First-principles data

Crystal	Case	Functional	Remark	Result
amorphous oxide with a metal composition of In:Ga:Zn = 10:1:1	O atom (bonded to 2 In and 1 Ga; 2.80 Å from the defect) at interstitial H (charge -1; as a hydroxyl; nearest metals In at 2.6 Å, Ga at 2.7 Å, In at 2.7 Å, In at 3.1 Å and Zn at 3.2 Å)	LAK on r2SCAN geometries	such values missed their lab check; a learned potential made the glass; metals trap two of the electrons, and in HSE06 such forms are almost never as stable as charge +1; includes a lasting rearrangement of the glass	C_Q (e²qQ/h) of ¹⁷O 4.93 MHz
amorphous InGaZnO₄ quenched at 270 K/ps	O atom (bonded to 2 In, 1 Ga and 1 Zn at 1.99 to 2.20 Å), pristine, quenched model 8	HSE06 on r2SCAN geometries	such values missed their lab check; a learned potential made the glass	C_Q (e²qQ/h) of ¹⁷O -2.69 MHz
amorphous oxide with a metal composition of In:Ga:Zn = 5:1:3	O atom (bonded to 3 In and 1 Zn at 2.07 to 2.24 Å), pristine, quenched model 3	r2SCAN	such values missed their lab check; a learned potential made the glass	C_Q (e²qQ/h) of ¹⁷O -0.96 MHz; electric field gradient asymmetry parameter 0.72
amorphous oxide with a metal composition of In:Ga:Zn = 1:3:2	O atom (bonded to 1 In, 1 Ga and 2 Zn; 3.50 Å from the defect) at an O vacancy holding one H (charge -1; as H on metal; the missing O was bonded to 1 Ga and 3 Zn; nearest metals Ga at 1.6 Å, Zn at 1.6 Å, Ga at 2.0 Å, Ga at 3.2 Å and Ga at 3.3 Å)	LAK on r2SCAN geometries	such values missed their lab check; a learned potential made the glass; it may ionize in a larger cell; metals trap two of the electrons, and in HSE06 such forms are almost never as stable as charge +1	C_Q (e²qQ/h) of ¹⁷O -1.26 MHz
amorphous In-Ga-Zn oxide (In:Ga:Zn = 2:1:1)	O atom (bonded to 1 In, 1 Ga and 1 Zn; 3.74 Å from the defect) at interstitial H (charge +1; as a hydroxyl; nearest metals In at 2.6 Å, In at 2.7 Å, In at 2.7 Å, Zn at 2.8 Å and Ga at 3.2 Å)	r2SCAN	such values missed their lab check; a learned potential made the glass	C_Q (e²qQ/h) of ¹⁷O 5.07 MHz; electric field gradient asymmetry parameter 0.82
a-InGaO (In:Ga = 2:1)	O atom (bonded to 2 In and 1 Ga at 1.84 to 2.19 Å), pristine, quenched model 1	r2SCAN with semicore states	such values missed their lab check; a learned potential made the glass	C_Q (e²qQ/h) of ¹⁷O 5.30 MHz
amorphous oxide with a metal composition of In:Ga:Zn = 5:1:6	O atom (bonded to 3 In and 1 Zn; 2.72 Å from the defect) at interstitial H (charge -1; as a hydroxyl; nearest metals Zn at 2.4 Å, Zn at 2.5 Å, In at 2.6 Å, In at 2.6 Å and In at 3.1 Å)	HSE06 on r2SCAN geometries	such values missed their lab check; a learned potential made the glass; it may ionize in a larger cell; metals trap two of the electrons, and in HSE06 such forms are almost never as stable as charge +1; includes a lasting rearrangement of the glass	C_Q (e²qQ/h) of ¹⁷O 2.52 MHz
amorphous oxide with a metal composition of In:Ga:Zn = 4:1:1	O atom (bonded to 3 In and 1 Zn; 3.43 Å from the defect) at interstitial H (charge +1; as a hydroxyl; nearest metals In at 2.5 Å, In at 2.6 Å, In at 2.8 Å, Ga at 3.1 Å and In at 3.1 Å)	r2SCAN	such values missed their lab check; a learned potential made the glass	C_Q (e²qQ/h) of ¹⁷O -3.15 MHz; electric field gradient asymmetry parameter 0.67
amorphous oxide with a metal composition of In:Ga:Zn = 3:1:1	O atom (bonded to 3 In; 2.66 Å from the defect) at an O vacancy holding one H (charge -1; as H on metal; the missing O was bonded to 3 In; nearest metals In at 1.8 Å, In at 2.0 Å, In at 2.5 Å, Zn at 2.6 Å and In at 3.6 Å)	r2SCAN	such values missed their lab check; a learned potential made the glass; metals trap two of the electrons, and in HSE06 such forms are almost never as stable as charge +1	C_Q (e²qQ/h) of ¹⁷O 5.16 MHz; electric field gradient asymmetry parameter 0.28
amorphous oxide with a metal composition of In:Ga:Zn = 4:2:3	O atom (bonded to 3 In and 1 Zn; 3.09 Å from the defect) at an O vacancy (charge +2; the missing O was bonded to 2 In and 2 Ga; nearest metals Ga at 2.3 Å, In at 2.3 Å, Ga at 2.6 Å, In at 2.6 Å and In at 3.4 Å)	r2SCAN	such values missed their lab check; a learned potential made the glass	C_Q (e²qQ/h) of ¹⁷O 1.53 MHz; electric field gradient asymmetry parameter 0.20
amorphous oxide with a metal composition of In:Ga:Zn = 2:2:1	O atom (bonded to 3 In and 1 Zn; 3.04 Å from the defect) at interstitial H (charge -1; as H on metal; nearest metals In at 1.9 Å, In at 2.0 Å, Ga at 2.6 Å, Ga at 3.1 Å and In at 3.1 Å)	r2SCAN	such values missed their lab check; a learned potential made the glass; usually not the lowest form at this charge	C_Q (e²qQ/h) of ¹⁷O 2.06 MHz; electric field gradient asymmetry parameter 0.54
amorphous In2O3	O atom (bonded to 3 In; to 4 In without the defect; 3.91 Å from the defect) at an O vacancy (charge +2; the missing O was bonded to 4 In; nearest metals In at 2.2 Å, In at 2.4 Å, In at 2.4 Å, In at 2.7 Å and In at 4.0 Å)	LAK on r2SCAN geometries	such values missed their lab check; a learned potential made the glass	C_Q (e²qQ/h) of ¹⁷O 3.53 MHz
amorphous oxide with a metal composition of In:Ga:Zn = 1:2:1	O atom (bonded to 1 In, 2 Ga and 1 Zn; 3.08 Å from the defect) at an O vacancy (charge 0; the missing O was bonded to 2 Ga and 1 Zn; nearest metals Ga at 1.5 Å, Ga at 1.6 Å, Zn at 2.1 Å, Zn at 3.4 Å and Ga at 3.5 Å)	LAK on r2SCAN geometries	such values missed their lab check; a learned potential made the glass	C_Q (e²qQ/h) of ¹⁷O 1.45 MHz
amorphous In-Zn oxide (In:Zn = 2:1)	O atom (bonded to 3 In and 1 Zn at 2.05 to 2.25 Å), defect-free, quenched sample 2	r2SCAN	such values missed their lab check; a learned potential made the glass	C_Q (e²qQ/h) of ¹⁷O -1.48 MHz; electric field gradient asymmetry parameter 0.77
a-Ga₂O₃	O atom (neighbours Ga at 1.84 Å (which has 4 O), Ga at 1.88 Å (5 O), Ga at 1.95 Å (3 O); 3.14 Å from the defect) at an O vacancy holding one H (charge -1; as H on metal; the missing O was bonded to 3 Ga; nearest metals Ga at 1.6 Å, Ga at 1.6 Å, Ga at 2.1 Å, Ga at 3.3 Å and Ga at 3.4 Å)	HSE06 on r2SCAN geometries	such values missed their lab check; a learned potential made the glass; metals trap two of the electrons, and in HSE06 such forms are almost never as stable as charge +1	C_Q (e²qQ/h) of ¹⁷O 5.80 MHz; electric field gradient asymmetry parameter 0.54
amorphous oxide with a metal composition of In:Ga:Zn = 1:1:4	O atom (bonded to 1 Ga and 3 Zn at 1.85 to 2.03 Å), pristine, quenched model 4	r2SCAN with semicore states	such values missed their lab check; a learned potential made the glass	C_Q (e²qQ/h) of ¹⁷O -3.28 MHz